{"formula": "beta-dichromium nitride", "xc": "rMS-RPBEl", "electronic density of states near the Fermi level (within about 0.2 eV) [states/eV per atom]": 1.027}
{"formula": "tetragonal Cr2Ru3Sn", "sg": "P4/mmm, no. 123", "case": "lattice fixed to that of Cr2Ru3Al", "xc": "optB88-vdW+SOC", "electronic density of states near the Fermi level (within about 0.2 eV) [states/eV per atom]": 1.213, "maximum local spin moment [μ_B]": 1.163, "max. abs. orbital moment on a single atom [μ_B]": 0.022}
{"formula": "antiperovskite Ti3InN", "case": "+2% isotropic strain within the (001) plane", "xc": "DFT-r2SCAN", "strain energy per atom [meV atom⁻¹]": -0.590, "average in-plane stress (tensile positive) [GPa]": 1.638}
{"formula": "tetragonal Y2Co5P2", "sg": "P4/mmm, no. 123", "xc": "PBEsol+SOC", "remark": "doubtful", "electronic density of states near the Fermi level (within about 0.2 eV) [states/eV per atom]": 0.671}
{"formula": "monoclinic XeC2O4F2", "sg": "C2/m, no. 12", "case": "-1.5% isotropic strain within the (100) plane", "xc": "rVV10", "strain energy per atom [meV atom⁻¹]": 0.354, "average in-plane stress (tensile positive) [GPa]": -0.220}
{"formula": "cubic SrSnS3", "sg": "Pm-3m, no. 221", "case": "P = 12 GPa", "xc": "SevenNet-0 (machine-learned potential)", "v_L (polycrystal) [km/s]": 6.108, "transverse acoustic velocity v_T in polycrystalline form [km/s]": 2.956, "θ_D from elastic constants [K]": 352.8}
{"formula": "orthorhombic sodium hydrogen sulfide (NaHS)", "sg": "Pmc21, no. 26", "xc": "PBEsol+D3(BJ)", "remark": "doubtful", "reciprocal of the direction-averaged inverse hole effective mass [m_e]": 1.670}
{"formula": "cyclohexasulfur (sulfur)", "case": "-2.25% isotropic strain within the (11-20) plane", "xc": "rev-vdW-DF2", "median of the optical transition energies [eV]": 4.636, "strain energy per atom [meV atom⁻¹]": 2.612, "average in-plane stress (tensile positive) [GPa]": -0.797}
{"formula": "orthorhombic GaAlSe3", "sg": "Cmc21, no. 36", "case": "+2% axial strain in the [001] direction", "xc": "BEEF-vdW", "remark": "doubtful: it relaxed to a cell whose proportions differ from the given one's by over 8%", "calculated direct band gap [eV]": 1.106}
{"formula": "orthorhombic TaMnNi5Rh", "sg": "Pmmm, no. 47", "case": "uniaxial [010] strain of +1.6%, laterally clamped", "xc": "DFT-PBEsol", "total magnetic moment per atom [μB per atom]": 0.51}
{"formula": "trigonal Ni7Cu2", "sg": "P-31m, no. 162", "xc": "DFT-PBEsol", "C13 [GPa]": 125.2, "C33 [GPa]": 394.9, "C44 [GPa]": 77.95, "maximum local spin moment [μ_B]": 0.563, "polycrystalline Poisson's ratio ν (Hill average)": 0.310, "v_L (polycrystal) [km/s]": 6.017}
{"formula": "PtCu5Co4", "sg": "P3m1", "xc": "EAM (force field)", "C44 [GPa]": 41.26, "polycrystalline Poisson's ratio ν (Hill average)": 0.348, "v_L (polycrystal) [km/s]": 4.518, "transverse acoustic velocity v_T in polycrystalline form [km/s]": 2.179, "θ_D from elastic constants [K]": 320.6}
{"formula": "hexagonal MoNi5", "sg": "P-62m, no. 189", "case": "P = 5 GPa", "xc": "LAK", "electronic density of states near the Fermi level (within about 0.2 eV) [states/eV per atom]": 1.081}
{"formula": "tetragonal Nb5Ni2", "sg": "I4/mmm, no. 139", "case": "P = 8 GPa", "xc": "r2SCAN+rVV10", "V/N [Å^3/atom]": 15.2}
{"formula": "monoclinic SrAuO2", "sg": "C2/m, no. 12", "xc": "DFT-r2SCAN", "conduction-band effective mass [m_e]": 0.55}
{"formula": "tetragonal In7P5As2", "sg": "I-4m2, no. 119", "case": "+3% isotropic strain within the (100) plane", "xc": "DFT-HSE06", "calculated energy gap [eV]": 0.59}
{"formula": "trigonal CaZrSO6", "sg": "P312, no. 149", "xc": "DFT-HSE06", "conduction-band effective mass [m_e]": 0.60}
{"formula": "LuScCu2O2Se2", "sg": "P4mm", "case": "at 10 GPa", "xc": "DFT-HSE06", "calculated direct band gap [eV]": 2.716}
{"formula": "Cs4RbCuSb2", "sg": "R-3m", "case": "+1% uniaxial strain along [1-100]", "xc": "B3LYP", "calculated direct band gap [eV]": 1.885}
{"formula": "Co3Zn2Sn", "sg": "P-3m1", "xc": "DFT-PBE", "heat of formation [eV/atom]": 0.00}
{"formula": "hexagonal Hf3Zr3PtSb2", "sg": "P-62m, no. 189", "xc": "PET-MAD-S 1.6 (machine-learned potential)", "V/N [Å^3/atom]": 21.7}
{"formula": "tetragonal Pd2Co3Pt2Ni", "sg": "I-4m2, no. 119", "case": "under biaxial strain of +1.5% in the (100) plane, other dimensions fixed", "xc": "EAM (force field)", "strain energy per atom [meV atom⁻¹]": 8.019, "average in-plane stress (tensile positive) [GPa]": 6.438}
{"formula": "tetragonal Sr2ZrO2S2", "sg": "I4/mmm, no. 139", "xc": "DFT-HSE06", "heat of formation [eV/atom]": -2.80}
{"formula": "monoclinic Ba2Ag2Zn4GaPb", "sg": "C2, no. 5", "case": "-2.4% axial strain in the [010] direction", "xc": "PET-OMAD-S (machine-learned potential)", "strain energy per atom [meV atom⁻¹]": 1.725, "σ_uniaxial (tensile > 0) [GPa]": -1.064}